Calculations on Cl transfer to the surface (CoCl₂* → CoCl* + Cl*) on the Si-terminated CoSi₂(111) slab with a preadsorbed I layer of 6.3 atoms nm⁻² (simulation cell of 1.12 nm² in the surface plane) with rev-vdW-DF2 (remark: the layer has a lower arrangement that the search missed; the saddle has no imaginary mode on a rigid slab; counts from the reactant's rearranged layer; the top may be too high, as its layer is in a higher form than the reactant's) yield a d(Co–Cl) at the transition state for the bond being cleaved of 3.03 Å, a net atomic Bader charges summed over the adsorbate in the transition state of -0.97 e and a ZPE correction to the forward barrier of -0.02 eV.